Simulation summary

transition-state theory on HSE06-D3(BJ)//r²SCAN+rVV10 predicts that the reaction [C4H12NSi]* + RuCpEt(CO)2 → [C4H12NSi]Ru(C5H5)Et(CO)* + CO (RuCpEt(CO)2 = dicarbonyl(cyclopentadienyl)(ethyl)ruthenium) at a full inhibitor layer of bis(dimethylamino)dimethylsilane (bound by SiMe2(NMe2)2 + H* → SiC4H12N* + C2H7N; 2.1 per nm²), less one molecule per cell, on amorphous SiO2 with 4.1 OH per nm² (1.45 nm² cell, gas at 10 Pa) (remark: not checked against measurements; an unconfirmed saddle; one patch of a glass that a learned potential made; the reference layer relaxed to a lower form; the slab has a lower form; with estimated vibrations) has a log10 of the net rate per site in s⁻¹, ignoring competing reactions (150 °C) of -23.2, a log10 of the net rate per site in s⁻¹, ignoring competing reactions (250 °C) of -19.0 and a log10 of the net rate per site in s⁻¹, ignoring competing reactions (350 °C) of -16.1.

transition-state theory on rev-vdW-DF2//r²SCAN+rVV10 predicts that the reaction Ru(PhEt)* + H2 → Ru(H2)* + PhEt on amorphous MoO3 with 4.1 OH per nm² (a model of molybdenum's native oxide), carrying the product of Ru(PhEt)(Et-chd) → Ru(PhEt)* + Et-chd (1.46 nm² cell, gas at 10 Pa) (remark: not checked against measurements; a lower path may exist; a structure isn't fully relaxed; from a constrained structure, not a true saddle; includes a rearrangement of the surface; its electronic state is in doubt; one patch of a glass that a learned potential made; the precursor's own reaction is doubtful; with estimated vibrations) has a log10 of the net rate per site in s⁻¹, ignoring competing reactions (150 °C) of -5.9, a log10 of the net rate per site in s⁻¹, ignoring competing reactions (250 °C) of -3.7, a log10 of the net rate per site in s⁻¹, ignoring competing reactions (350 °C) of -2.5 and a log10 of the net rate per site in s⁻¹, ignoring competing reactions (450 °C) of -1.6.

transition-state theory on r²SCAN+rVV10 predicts that the reaction Hf(NMe2)4 → C8H23HfN4* + H* (by C-H scission; Hf(NMe2)4 = tetrakis(dimethylamido)hafnium) at a full inhibitor layer of aniline (bound by aniline → aniline*; 1.3 per nm²) on Ir (111), bare (surface cell area 1.59 nm², p = 10 Pa) (remark: not checked against measurements; an unconfirmed saddle; assumes that the H is carried off; with estimated vibrations) has a log10 of the net rate per site in s⁻¹, ignoring competing reactions (150 °C) of 1.9, a log10 of the net rate per site in s⁻¹, ignoring competing reactions (250 °C) of 0.3 and a log10 of the net rate per site in s⁻¹, ignoring competing reactions (350 °C) of -0.9.

transition-state theory on r²SCAN+rVV10 gives the reaction Mo(CO)6 → Mo(CO)5* + CO on Si0.5Ge0.5(100):OH,H with OH on Si and H on Ge in each dimer, alternating sides along the row (surface cell area 1.22 nm², p = 10 Pa) (remark: this method missed its lab check on sticking probabilities; one random arrangement of the alloy) a log10 of the net rate per site in s⁻¹, ignoring competing reactions (150 °C) of -9.2, a log10 of the net rate per site in s⁻¹, ignoring competing reactions (250 °C) of -7.5, a log10 of the net rate per site in s⁻¹, ignoring competing reactions (350 °C) of -6.4 and a log10 of the net rate per site in s⁻¹, ignoring competing reactions (450 °C) of -5.5.

transition-state theory on ωB97M-V//r²SCAN+rVV10 gives the reaction Ru(tmm)(CO)3 → RuC7H6O3* (in which the surface's O-H bond parts; Ru(tmm)(CO)3 = tricarbonyl(trimethylenemethane)ruthenium) at a full inhibitor layer of (dimethylamino)trimethylsilane (bound by SiMe3(NMe2) + H* → SiC3H9* + C2H7N; 3.1 per nm²) on hydroxylated monoclinic HfO2(-111), with 2.3 terminal OH and 2.3 bridging OH per nm² (1.31 nm² cell, gas at 10 Pa) (remark: not checked against measurements; a higher saddle may lie on the way; other bonds change too; the product can fall back, so it assumes a further step that takes 1 s; with estimated vibrations) a log10 of the net rate per site in s⁻¹, ignoring competing reactions (150 °C) of -47.2, a log10 of the net rate per site in s⁻¹, ignoring competing reactions (250 °C) of -41.1 and a log10 of the net rate per site in s⁻¹, ignoring competing reactions (350 °C) of -36.9.

transition-state theory on r²SCAN+rVV10 gives the reaction HfI4 → HfI3* + I* at a full inhibitor layer of butanethiol (bound by BuSH → C4H9S* + ½ H2; 6.1 per nm²) on W (110), bare (surface cell area 1.48 nm², p = 10 Pa) (remark: not checked against measurements; from a constrained structure, not a true saddle; the final products' energy is unknown; the inhibitors move aside, over an unknown barrier; with estimated vibrations) a log10 of the net rate per site in s⁻¹, ignoring competing reactions (150 °C) of -45.2, a log10 of the net rate per site in s⁻¹, ignoring competing reactions (250 °C) of -36.9 and a log10 of the net rate per site in s⁻¹, ignoring competing reactions (350 °C) of -31.3.

transition-state theory on ωB97M-V//r²SCAN+rVV10 gives the reaction O-[C3H9Si]* + HfCl4 → O-HfCl3* + [C3H9Si]Cl at a full inhibitor layer of (dimethylamino)trimethylsilane (bound by SiMe3(NMe2) + H* → SiC3H9* + C2H7N; 3.4 per nm²), less one molecule per cell, on (2×1)-reconstructed Si(100) with each dimer capped by one OH and one H (OH groups all on the same side of the row) (surface cell area 1.18 nm², p = 10 Pa) (remark: not checked against measurements; with estimated vibrations) a log10 of the net rate per site in s⁻¹, ignoring competing reactions (150 °C) of -13.3, a log10 of the net rate per site in s⁻¹, ignoring competing reactions (250 °C) of -10.7 and a log10 of the net rate per site in s⁻¹, ignoring competing reactions (350 °C) of -9.1.

transition-state theory on rev-vdW-DF2//r²SCAN+rVV10 predicts that the reaction Ru(tmm)(CO)3 → Ru(tmm)(CO)3* (between the inhibitors; Ru(tmm)(CO)3 = tricarbonyl(trimethylenemethane)ruthenium) at a full inhibitor layer of FC6H4NH2 (bound by FC6H4NH2 → C6H5NF* + ½ H2; 2.5 per nm²), less one molecule per cell, on Ru (0001), bare (surface cell area 1.57 nm², p = 10 Pa) (remark: not checked against measurements; from a constrained structure, not a true saddle; the top may be a constrained point on the way into the layer; with estimated vibrations) has a log10 of the net rate per site in s⁻¹, ignoring competing reactions (150 °C) of -4.9, a log10 of the net rate per site in s⁻¹, ignoring competing reactions (250 °C) of -4.3 and a log10 of the net rate per site in s⁻¹, ignoring competing reactions (350 °C) of -3.9.

transition-state theory on r²SCAN+rVV10 predicts that the reaction Ru(EtCp)2 → C14H17Ru* + H* (by C-H scission, on the surface's metal atoms; Ru(EtCp)2 = bis(ethylcyclopentadienyl)ruthenium) at a full inhibitor layer of benzaldehyde (bound by benzaldehyde → benzaldehyde*; 2.2 per nm²), less one molecule per cell, on clean TiN(100) (surface cell area 1.78 nm², p = 10 Pa) (remark: not checked against measurements; a higher saddle may lie on the way; assumes that the H is carried off; its electronic state is in doubt; no saddle was found; other bonds change too; the products lie above the transition state; with estimated vibrations) has a log10 of the net rate per site in s⁻¹, ignoring competing reactions (150 °C) of 3.6, a log10 of the net rate per site in s⁻¹, ignoring competing reactions (250 °C) of 4.1 and a log10 of the net rate per site in s⁻¹, ignoring competing reactions (350 °C) of 3.9.

transition-state theory on HSE06-D3(BJ)//r²SCAN+rVV10 predicts that the reaction O-H* + MoOCl4 → O-MoOCl3* + HCl on amorphous InGaZnO4 with 6.9 OH/nm² (surface cell area 1.16 nm², p = 10 Pa) (remark: r2SCAN+rVV10 missed its lab check on sticking probabilities; a higher saddle may lie on the way; an unconfirmed saddle; from a constrained structure, not a true saddle; includes a rearrangement of the surface; one patch of a glass that a learned potential made; other bonds change too; the adsorbed molecule has a nearly broken bond; the slab has a lower form; with estimated vibrations) has a log10 of the net rate per site in s⁻¹, ignoring competing reactions (150 °C) of -6.9, a log10 of the net rate per site in s⁻¹, ignoring competing reactions (250 °C) of -3.0, a log10 of the net rate per site in s⁻¹, ignoring competing reactions (350 °C) of -0.3 and a log10 of the net rate per site in s⁻¹, ignoring competing reactions (450 °C) of 1.6.

transition-state theory on optB88-vdW//r²SCAN+rVV10 gives the reaction HfCp(NMe2)3 → Hf(NMe2)3* + C5H5* (with further changes of bonds; HfCp(NMe2)3 = (cyclopentadienyl)tris(dimethylamido)hafnium) on bare Pnma-NiSi(010) (b < a, c) (surface cell area 1.13 nm², p = 10 Pa) (remark: r2SCAN+rVV10 missed its lab check on sticking probabilities; a lower path may exist; crowded by its periodic images; other bonds change too; the product can fall back, so it assumes a further step that takes 1 s; the slab has a lower form; with estimated vibrations) a log10 of the net rate per site in s⁻¹, ignoring competing reactions (150 °C) of -5.7, a log10 of the net rate per site in s⁻¹, ignoring competing reactions (250 °C) of -3.6, a log10 of the net rate per site in s⁻¹, ignoring competing reactions (350 °C) of -5.2 and a log10 of the net rate per site in s⁻¹, ignoring competing reactions (450 °C) of -7.3.

transition-state theory on r²SCAN+rVV10 predicts that the reaction Ru(PhEt)(Et-chd) → Ru(Et-chd)* + PhEt* (Ru(PhEt)(Et-chd) = (1-ethyl-1,4-cyclohexadiene)(ethylbenzene)ruthenium) on Cu (111), bare (surface cell area 1.48 nm², p = 10 Pa) (remark: this method missed its lab check on sticking probabilities; a by-product's leaving isn't counted; the product can fall back, so it assumes a further step that takes 1 s; the saddle may be that of another motion) has a log10 of the net rate per site in s⁻¹, ignoring competing reactions (150 °C) of 2.8, a log10 of the net rate per site in s⁻¹, ignoring competing reactions (250 °C) of 2.7, a log10 of the net rate per site in s⁻¹, ignoring competing reactions (350 °C) of 0.5 and a log10 of the net rate per site in s⁻¹, ignoring competing reactions (450 °C) of -1.2.